formula; symmetry; case; functional; remark; top zone-centre optical mode [cm-1]
CCl3F3Si; No. 12; at 3 GPa; r²SCAN+D3(BJ); without LO-TO splitting; 1217
LiNbIrAl; No. 216; -; optB86b-vdW; without LO-TO splitting; 448
YUBi2; P4/mmm; -; LDA; without LO-TO splitting; 162
In4GaPAs4; No. 44; -; PBEsol; without LO-TO splitting; 311
TaFeNi2; No. 123; -; PBEsol; without LO-TO splitting; 265
BaPd2In5; No. 71; -; PET-OMat-S (machine-learned potential); without LO-TO splitting; 212
TiV3Rh12; Im-3m; -; PET-MAD-S 1.6 (machine-learned potential); without LO-TO splitting; 255
Ti2W3Ni; No. 5; -; MACE-MPA-0 (machine-learned potential); "doubtful; without LO-TO splitting"; 236